DFT results

MgZnIn₂N₂S₂ (space group Pca2₁), carriers: electrons
functional: DFT-HSE06
minimum vertical separation between the two lowest conduction bands near the CBM (HSE06, up to 5 eV): 1.94 eV